Simulation summary

Calculations on the short-circuited Ir/o-Hf0.5Zr0.5O2/Ir heterostructure (polar Pca2_1 phase, all layers (111)-oriented) (6 cation planes thick, ordered alloy, fcc Ir strained to fit the film, abrupt single-domain model, polarization counted from cubic fluorite, with 1/2 O removed for each outermost cation at its top interface) with RPBE on r2SCAN+rVV10 geometries (remark: not checked against measurements) yield a shift in the average of the top and bottom electron barriers on switching the polarization from down to up of -0.09 eV and an energy asymmetry between the polar states, E(Pup) − E(P_down) of -0.07 J/m².
Calculations on a ferroelectric o-phase (Pca21) Hf0.5Zr0.5O2 (001) layer between two grounded Ti-terminated TiN (111) contacts (8 cation planes thick, ordered alloy, rock-salt TiN strained to fit the film, abrupt single-domain model, polarization counted from cubic fluorite, with W in place of the metal of the electrode's first plane at its top interface) with r2SCAN+rVV10 (remark: not checked against measurements) yield a shift in the average of the top and bottom electron barriers on switching the polarization from down to up of 0.43 eV, an energy asymmetry between the polar states, E(Pup) − E(P_down) of -1.31 J/m² and a VTE at which both polarities are equally favorable in energy (first-order estimate) of 1.25 V.
Calculations on a short-circuited metal-insulator-metal stack (metal: Pt(111), insulator: wurtzite Al0.67Sc0.33N(0001)) (8 cation planes thick, ordered alloy with zigzag chains of the rarer cation, fcc Pt strained to fit the film, abrupt single-domain model, with Al in place of the metal of the electrode's first plane at its top interface) with TASK on r2SCAN+rVV10 geometries (remark: not checked against measurements; an electrode reconstructed) yield a shift in the average of the top and bottom electron barriers on switching the polarization from down to up of -0.67 eV.
With RPBE on r2SCAN+rVV10 geometries, we obtain for a shorted capacitor of wurtzite Al0.67Sc0.33N (0001) between Mo(110) electrodes (8 cation planes thick, ordered alloy with zigzag chains of the rarer cation, bcc Mo strained to fit the film, abrupt single-domain model, with 1/3 N removed for each outermost cation at its top interface) (remark: not checked against measurements) a shift in the average of the top and bottom electron barriers on switching the polarization from down to up of -0.10 eV and an energy asymmetry between the polar states, E(Pup) − E(P_down) of 0.44 J/m².
Calculations on a ferroelectric o-phase (Pca21) Hf0.5Zr0.5O2 (111) layer between two grounded Ru (0001) contacts (6 cation planes thick, ordered alloy, hcp Ru strained to fit the film, abrupt single-domain model, polarization counted from cubic fluorite, with In in place of all the outermost cations and 1/2 O removed for each outermost cation at its top interface) with PBEsol on r2SCAN+rVV10 geometries (remark: not checked against measurements) yield a shift in the average of the top and bottom electron barriers on switching the polarization from down to up of 0.04 eV and an energy asymmetry between the polar states, E(Pup) − E(P_down) of -0.61 J/m².
With RPBE on r2SCAN+rVV10 geometries, we obtain for a shorted capacitor of wurtzite Al0.67Sc0.33N (0001) on Pt(111) and under Nb-ended NbN(111) (8 cation planes thick, ordered alloy with zigzag chains of the rarer cation, fcc Pt and rock-salt NbN strained to fit the film, abrupt single-domain model) (remark: not checked against measurements; the top electrode is strained by up to 5.0%; a band edge is near the Fermi level in r2SCAN+rVV10, so carriers may spill into the film) a shift in the average of the top and bottom electron barriers on switching the polarization from down to up of -0.79 eV.